Calculated properties

[HSEsol+SOC] BaAu3Bi3 (space group P63/m), (0001) surface, 7.2 Å film (remark: doubtful: the gap is so narrow that the bands may be crossed or inverted): calculated bandgap = 0.10 eV
[PBEsol] La3Cu (space group P4/mmm): mean atomic volume = 27.9 A^3/atom
[LDA] ordered PtS0.75Se1.25 (space group Pm), two-dimensional structure, 1 ML (remark: doubtful): ionization potential (IP) = 5.95 eV
[PBEsol] Ba2Pt3 (space group Cmce): D(E) averaged from about 0.2 eV below to about 0.2 eV above EF = 0.321 states/eV per atom, shear modulus (VRH average) = 26.90 GPa, Hill-averaged Young's modulus = 72.63 GPa, isotropic Poisson ratio (VRH) = 0.350, aggregate compressional wave velocity VP = 3.151 km s⁻¹, S-wave velocity of the polycrystalline material = 1.514 km s⁻¹
[PBEsol] Ir5RhAl6(010) (space group Cmmm), 19.0 Å slab: γ_surf = 1.99 J/m^2
[HSE06] Ti3ZnO (space group Cmcm): D(E) averaged from about 0.4 eV below to about 0.4 eV above EF = 0.449 states/eV per atom
[r2SCAN+SOC] rutile tungsten dioxide(101), 7.1 Å slab: E_vac − EF = 3.83 eV; vs experiment: WO2 (P21/c): work function = 4.95 eV
[MACE-MPA-0 (machine-learned potential)] Ti3NbN4 (space group Pm-3m), iron-on-titanium substitution, site fraction 1/12: ΔE_sub = 3.75 eV
[r2SCAN] SrFeO2Cl(010) (space group C2/m), 7.8 Å slab (remark: not the ground state): total magnetic moment per atom = 1.00 Bohr magnetons per atom
[r2SCAN] SrZn2AlSi(100) (space group I4mm), 6.4 Å slab: nearest-neighbor distance averaged over all atoms = 2.657 angstrom, slab thickness between the outermost nuclei = 4.624 angstrom, closest atom–atom distance = 2.432 angstrom
[HSE06] indium antimonide (space group P4/nmm): calculated bandgap = 0.00 eV; vs experiment: InSb (sphalerite, F-43m): band gap = 0.17 eV (300 K, direct)
[r2SCAN] RuAsSe (space group P21), Bi substituting for As (site 1 of 2), 1 in 12: calculated largest gap near EF = 0.932 eV, calculated E_LUMO − E_HOMO = 0.932 eV